Computed values

monoclinic FeCo5 (C2/m, no. 12) was studied in DFT-r2SCAN, where its shear modulus equals 79.6 GPa, its Young's modulus equals 211 GPa, its Poisson ratio equals 0.33, its density equals 8.83 g/cm³, its hydrostatic bulk modulus equals 205 GPa and its universal anisotropy index equals 2.9.

tetragonal Zr3S (I-4, no. 82) was studied in DFT-r2SCAN, where its shear modulus equals 57.6 GPa, its Young's modulus equals 149 GPa, its Poisson ratio equals 0.29, its density equals 6.51 g/cm³, its hydrostatic bulk modulus equals 121 GPa and its universal anisotropy index equals 0.12.

Within DFT-r2SCAN, rhombohedral In2Ti5N3 (R-3m, no. 166) is found to have a shear modulus of 108 GPa, a Young's modulus of 266 GPa, a Poisson ratio of 0.23, a density of 6.37 g/cm³, a hydrostatic bulk modulus of 166 GPa and a universal anisotropy index of 0.08.

Within DFT-r2SCAN, rhombohedral Ta2CAs (R3m, no. 160) is found to have a shear modulus of 132 GPa, a Young's modulus of 333 GPa, a Poisson ratio of 0.26, a density of 13.2 g/cm³, a hydrostatic bulk modulus of 231 GPa and a universal anisotropy index of 0.34.

CaRhPdSn (F-43m) was studied in DFT-r2SCAN, where its shear modulus equals 21.3 GPa, its Young's modulus equals 60.0 GPa, its Poisson ratio equals 0.41, its density equals 8.38 g/cm³, its hydrostatic bulk modulus equals 112 GPa and its universal anisotropy index equals 5.8.

Within DFT-r2SCAN, orthorhombic Y2CuZn3 (Pmm2, no. 25) is found to have a shear modulus of 33.4 GPa, a Young's modulus of 87.5 GPa, a Poisson ratio of 0.31, a density of 6.20 g/cm³, a hydrostatic bulk modulus of 72.6 GPa and a universal anisotropy index of 0.50.

Within DFT-r2SCAN, tetragonal Sc2MgPt4Al (P4/mmm, no. 123) is found to have a shear modulus of 47.1 GPa, a Young's modulus of 129 GPa, a Poisson ratio of 0.36, a density of 11.8 g/cm³, a hydrostatic bulk modulus of 158 GPa and a universal anisotropy index of 2.9.

Within DFT-r2SCAN, Zr3Ru4Al (R-3m) is found to have a shear modulus of 92.9 GPa, a Young's modulus of 241 GPa, a Poisson ratio of 0.30, a density of 8.96 g/cm³, a hydrostatic bulk modulus of 200 GPa and a universal anisotropy index of 0.20.

Within DFT-r2SCAN, tetragonal Sc5PSe4 (I4/m, no. 87) is found to have a shear modulus of 50.0 GPa, a Young's modulus of 125 GPa, a Poisson ratio of 0.25, a density of 4.71 g/cm³, a hydrostatic bulk modulus of 83.5 GPa and a universal anisotropy index of 0.52.

monoclinic TiNbO4 (C2/m, no. 12) was studied in r²SCAN+U, where its shear modulus equals 52.7 GPa, its Young's modulus equals 143 GPa, its Poisson ratio equals 0.36, its density equals 4.31 g/cm³, its hydrostatic bulk modulus equals 164 GPa and its universal anisotropy index equals 1.3.

Within DFT-r2SCAN, tetragonal Zr5SnSi2 (I4/mcm, no. 140) is found to have a shear modulus of 70.9 GPa, a Young's modulus of 178 GPa, a Poisson ratio of 0.26, a density of 6.44 g/cm³, a hydrostatic bulk modulus of 121 GPa and a universal anisotropy index of 0.25.

tetragonal barium diuranate (BaU2O7) (I4_1/amd, no. 141) was studied in DFT-r2SCAN, where its shear modulus equals 41.4 GPa, its Young's modulus equals 106 GPa, its Poisson ratio equals 0.28, its density equals 7.84 g/cm³, its hydrostatic bulk modulus equals 72.3 GPa and its universal anisotropy index equals 0.68.

orthorhombic Ti2AlSi3 (Amm2, no. 38) was studied in DFT-r2SCAN, where its shear modulus equals 108 GPa, its Young's modulus equals 256 GPa, its Poisson ratio equals 0.18, its density equals 3.94 g/cm³, its hydrostatic bulk modulus equals 130 GPa and its universal anisotropy index equals 0.38.

hexagonal K6MgO4 (P6_3mc, no. 186) was studied in DFT-r2SCAN, where its shear modulus equals 20.2 GPa, its Young's modulus equals 51.8 GPa, its Poisson ratio equals 0.28, its density equals 2.64 g/cm³, its hydrostatic bulk modulus equals 39.1 GPa and its universal anisotropy index equals 0.04.

Within DFT-r2SCAN, tetragonal HfNbSi2As2 (P4mm, no. 99) is found to have a shear modulus of 95.7 GPa, a Young's modulus of 236 GPa, a Poisson ratio of 0.23, a density of 7.82 g/cm³, a hydrostatic bulk modulus of 146 GPa and a universal anisotropy index of 0.28.

Within DFT-r2SCAN, monoclinic Ta2NbW8 (C2/m, no. 12) is found to have a shear modulus of 125 GPa, a Young's modulus of 326 GPa, a Poisson ratio of 0.31, a density of 17.8 g/cm³, a hydrostatic bulk modulus of 283 GPa and a universal anisotropy index of 0.09.

Within r²SCAN+U, orthorhombic La3CoO6 (Cmc2_1, no. 36) is found to have a shear modulus of 44.4 GPa, a Young's modulus of 118 GPa, a Poisson ratio of 0.33, a density of 6.00 g/cm³, a hydrostatic bulk modulus of 115 GPa and a universal anisotropy index of 0.29.

Within DFT-r2SCAN, tetragonal ZrTi2GaC (P4/mmm, no. 123) is found to have a shear modulus of 90.3 GPa, a Young's modulus of 226 GPa, a Poisson ratio of 0.25, a density of 5.70 g/cm³, a hydrostatic bulk modulus of 152 GPa and a universal anisotropy index of 0.67.

tetragonal BaPt2As (I-42d, no. 122) was studied in r²SCAN+rVV10, where its shear modulus equals 17.9 GPa, its Young's modulus equals 50.1 GPa, its Poisson ratio equals 0.40, its density equals 9.21 g/cm³, its hydrostatic bulk modulus equals 74.5 GPa and its universal anisotropy index equals 3.7.

tetragonal Sc2Ti2Sb2N (I4/mmm, no. 139) was studied in DFT-r2SCAN, where its shear modulus equals 53.6 GPa, its Young's modulus equals 137 GPa, its Poisson ratio equals 0.28, its density equals 5.73 g/cm³, its hydrostatic bulk modulus equals 101 GPa and its universal anisotropy index equals 0.51.

CsEuBr3 (Pnma) was studied in r²SCAN+rVV10, where its shear modulus equals 7.7 GPa, its Young's modulus equals 20.5 GPa, its Poisson ratio equals 0.33, its density equals 4.46 g/cm³, its hydrostatic bulk modulus equals 19.4 GPa and its universal anisotropy index equals 1.4.

rhombohedral ordered Cd0.8Zn0.2Se (R3m, no. 160) was studied in r²SCAN+rVV10, where its shear modulus equals 15.9 GPa, its Young's modulus equals 43.7 GPa, its Poisson ratio equals 0.37, its density equals 5.56 g/cm³, its hydrostatic bulk modulus equals 55.7 GPa and its universal anisotropy index equals 1.2.

Within DFT-r2SCAN, cubic CaLaAgIn (F-43m, no. 216) is found to have a shear modulus of 18.1 GPa, a Young's modulus of 48.3 GPa, a Poisson ratio of 0.33, a density of 5.89 g/cm³, a hydrostatic bulk modulus of 47.5 GPa and a universal anisotropy index of 2.5.

AuScSnS3 (Cmcm) was studied in DFT-r2SCAN, where its shear modulus equals 28.2 GPa, its Young's modulus equals 72.3 GPa, its Poisson ratio equals 0.28, its density equals 5.64 g/cm³, its hydrostatic bulk modulus equals 50.4 GPa and its universal anisotropy index equals 1.2.

Within DFT-r2SCAN, scheelite-type thulium vanadate is found to have a shear modulus of 68.4 GPa, a Young's modulus of 181 GPa, a Poisson ratio of 0.32, a density of 6.94 g/cm³, a hydrostatic bulk modulus of 167 GPa and a universal anisotropy index of 0.45.

monoclinic Sc5Se8 (C2/m, no. 12) was studied in r²SCAN+rVV10, where its shear modulus equals 23.3 GPa, its Young's modulus equals 60.3 GPa, its Poisson ratio equals 0.30, its density equals 4.47 g/cm³, its hydrostatic bulk modulus equals 49.2 GPa and its universal anisotropy index equals 0.22.

rhombohedral ordered Sr0.5Ca0.5F2 (R-3m, no. 166) was studied in DFT-r2SCAN, where its shear modulus equals 37.6 GPa, its Young's modulus equals 97.6 GPa, its Poisson ratio equals 0.30, its density equals 3.81 g/cm³, its hydrostatic bulk modulus equals 81.1 GPa and its universal anisotropy index equals 0.22.

Within DFT-r2SCAN, corundum-type Mg4Nb2O9 is found to have a shear modulus of 80.3 GPa, a Young's modulus of 206 GPa, a Poisson ratio of 0.29, a density of 4.39 g/cm³, a hydrostatic bulk modulus of 160 GPa and a universal anisotropy index of 0.30.

monoclinic Ba8Ni6N7 (C2/c, no. 15) was studied in DFT-r2SCAN, where its shear modulus equals 25.2 GPa, its Young's modulus equals 66.4 GPa, its Poisson ratio equals 0.32, its density equals 5.67 g/cm³, its hydrostatic bulk modulus equals 59.5 GPa and its universal anisotropy index equals 0.18.

orthorhombic TiVCo (Cmcm, no. 63) was studied in DFT-r2SCAN, where its shear modulus equals 78.7 GPa, its Young's modulus equals 204 GPa, its Poisson ratio equals 0.30, its density equals 6.56 g/cm³, its hydrostatic bulk modulus equals 170 GPa and its universal anisotropy index equals 0.08.

Within DFT-r2SCAN, trigonal LaInWO6 (P-31c, no. 163) is found to have a shear modulus of 48.0 GPa, a Young's modulus of 129 GPa, a Poisson ratio of 0.34, a density of 6.89 g/cm³, a hydrostatic bulk modulus of 125 GPa and a universal anisotropy index of 0.85.

Within DFT-r2SCAN, trigonal ordered Zr0.5Ti0.5Cr2 (P-3m1, no. 164) is found to have a shear modulus of 53.0 GPa, a Young's modulus of 139 GPa, a Poisson ratio of 0.31, a density of 6.65 g/cm³, a hydrostatic bulk modulus of 120 GPa and a universal anisotropy index of 0.08.